Calculated properties

At the PBEsol+D3 level, an isolated sheet of Sb₂S₃ (biaxially strained in plane by -1%) shows an ionisation energy of 5.86 eV.
At the optB88-vdW level, WMoS₂Se₂ [P3m1] shows a ΔH_f of -0.81 eV per atom.